When the band of the C-H stretch of CH3 bonded to N (the highest in wavenumber of 3 such; 2 modes per cell) at the reacting site before the step NMe2* + H* → HNMe2 (earlier: HNMe2 dissociates at a bond to H) on bare (111)-oriented Ir (1.0 nm² cell) is calculated with GGA-PBEsol (remark: such values missed their lab check in r2SCAN+rVV10), the ω<sub>harm</sub> (intensity-weighted mean) is 2938 cm^-1.
When a surface Al atom (bonded to 3 N, and to Co of the adsorbate; level with the adsorbate-free surface's top heavy atom) beside intact adsorbed CoCp(CO)2 on clean (10-10)-oriented AlN surface (coverage 1.08 per nm²) is calculated with r²SCAN ΔSCF on r²SCAN+rVV10 geometries (remark: its lab check passed, but had no case like this), the binding energy offset of the aluminum 2p3/2 photoemission peak from the substrate's own peak is 0.26 eV, the Al 2p3/2 CLS in the initial-state approximation, relative to the substrate peak is 0.46 eV and the Al 2p3/2 XPS shift due to final-state effects, measured from the substrate's own peak is -0.20 eV.
When an oxygen interstitial (O<sub>i</sub>) in zinc blende AlAs (charge -2) is calculated with HSE06 (partly with r²SCAN force constants) + T-matrix (remark: not checked against measurements; the defect's scattering is probably a little low; a charged defect's resonance can depend on the cell's size), the lowest resonance frequency of phonon scattering from scattering phase shifts, sharp and broad resonances alike is 3.7 THz.
We ran GGA-PBEsol on the band of the Si-O stretch of OH bonded to Si (mixed with the bend of OH bonded to Si; motion of the slab's own bonds; the lower in wavenumber of 2 such; one mode per cell) at the reacting site before the step O-MoCl4* + SiH4 → O-MoHCl3* + SiH3Cl (earlier: MoCl5 binds at O-H and loses Cl as HCl) on α-cristobalite SiO2(101) with 4.9 single silanols per nm² (1.6 nm² cell) (remark: such values missed their lab check in r2SCAN+rVV10) and found that its harmonic wavenumber is 903 cm^-1.
When the loss of one H atom from adsorbed SiHC(CH3)(NCH3)2 to the Ni(111) surface, leaving SiC(CH3)(NCH3)2* and H* is calculated with rev-vdW-DF2 (remark: the saddle is mainly another motion than the bond's breaking; further bonds break past the saddle), the transition-state Si–H bond length for the bond being broken is 1.55 Å, the magnitude of the imaginary vibrational wavenumber at the saddle point, slab kept rigid is 387 cm^-1, the net Bader charge of the adsorbate at the transition state is -0.33 e and the E<sub>ZPE</sub>(TS) − E<sub>ZPE</sub>(IS) is -0.02 eV.
We ran r²SCAN+rVV10//rev-vdW-DF2 on the step HCOOH* → COOH* + H* on TMM-precovered Ru(0001) (2.9 TMM/nm²) (1.02 nm² cell, tmm: trimethylenemethane) (remark: not checked against measurements) and found that its reaction energy at infinite separation of the adsorbed species is -0.45 eV.
We ran r²SCAN on an O atom (bonded to 3 Zn; 3.10 Å from the defect) at an O vacancy (charge 0; the missing O was bonded to 1 Ga and 3 Zn; nearest metals Ga at 1.6 Å, Zn at 1.7 Å, Zn at 1.8 Å, Zn at 2.7 Å and Zn at 3.0 Å) in a-In–Ga–Zn–O with cation ratio In:Ga:Zn = 1:3:6 (remark: such values missed their lab check; a learned potential made the glass) and found that its NQCC C_Q for ¹⁷O is 5.27 MHz and its quadrupolar asymmetry is 0.26.
When a titanium dopant on an iridium site (Ti<sub>Ir</sub>) in IrSi (Pnma, No. 62) (rich limits set by the pure elements or spontaneous vacancies, ignoring other compounds) is calculated with RPBE on r²SCAN geometries (remark: not checked against measurements), the solution energy of Ti under Ir-rich conditions, relative to bulk Ti is -0.03 eV and the solution energy of Ti under Si-rich conditions, relative to bulk Ti is -1.36 eV.
When a molybdenum dopant on a zinc site (Mo<sub>Zn</sub>) in B4 ZnO (charge +2, spin 1, about C3v symmetry, nucleus: Zn with 4 O at 1.96 to 2.03 Å, 3.45 Å from the atom with the most spin, mean of 3 alike) is calculated with DD-PBE0 on HSE06 geometries (remark: the isotropic part lacks core polarization), the ⁶⁷Zn Fermi contact parameter a is 4.60 MHz and the ⁶⁷Zn anisotropic hyperfine constant b (A∥ = a + 2b) is 0.26 MHz.
When Ge (Fd-3m) with Pb on 0.781% of the Ge sites (3.4×10²⁰ cm⁻³) (periodic array of neutral dopants, at the undoped r2SCAN lattice, no spin-orbit coupling, conduction band edge taken at L) is calculated with TASK on r²SCAN geometries (remark: not checked against measurements), the dopant-induced VB edge shift (host-core reference) is 0.026 eV, the spectral weight retained by the valence band edge is 98 %, the Pb contribution to the valence band maximum is 1.6 %, the shift of the conduction band minimum on doping, referenced to the host atomic cores is 0.000 eV, the retained spectral weight at the conduction band minimum (CBM) is 99 % and the Pb character of the CBM is 0.8 %.
We ran PBEsol on HSE06 geometries on a chromium dopant on a magnesium site (Cr<sub>Mg</sub>) in MgO (Fm-3m, No. 225) (charge 0, spin 2, about D4h symmetry, nucleus: O with 1 Cr at 2.07 Å and 5 Mg at 2.12 to 2.13 Å, 2.07 Å from the atom with the most spin, mean of 2 alike) and found that its a<sub>iso</sub>(¹⁷O) is 1.49 MHz, its ¹⁷O anisotropic hfi parameter (A∥ − a)/2 is 1.08 MHz, its ¹⁷O quadrupole coupling constant is -1.50 MHz and its ∫(ρ↑ − ρ↓) dV over the atom's Voronoi cell is 0.040 electrons.
We ran RPBE on r²SCAN geometries on iron diffusing by the vacancy mechanism in TiSi<sub>2</sub> (Cmcm, No. 63) (on Ti's site, paired with a vacancy of Ti, axes a < c < b) (remark: the same calculation in r2SCAN missed its lab check; an upper bound) and found that its Q at fixed vacancy concentration is 3.59 eV.